Formula  System  Method  Remark  Result
Ge dangling bond backed by two Si and one Ge near the interface of SiO$_2$ on relaxed Si$_{0.5}$Ge$_{0.5}$(001)  0.9 Å into the Si0.5Ge0.5 from interface 1, total charge 0, reaction: Ge• + NH3 → Ge-NH2 + H  LC-ωPBE  one path at one site in one model; the bonds that change differ from those named; the released atom ends up bonded, not free; not checked against measurements  ΔE$_{TS}$ vs. DB⁰ + NH$_3$(g) 1.30 eV; energy of the final state with respect to the neutral dangling bond plus free NH$_3$ 1.08 eV
near-interface Ge dangling bond with three Ge back-bonds at SiO$_2$/Ge(001)  0.7 Å into the Ge from interface 1, total charge 0, reaction: Ge• + NH3 → Ge-NH2 + H  HISS  one path at one site in one model; the bonds that change differ from those named; the released atom ends up bonded, not free; more than one step, with one saddle converged; not checked against measurements  ΔE$_{TS}$ vs. DB⁰ + NH$_3$(g) 1.93 eV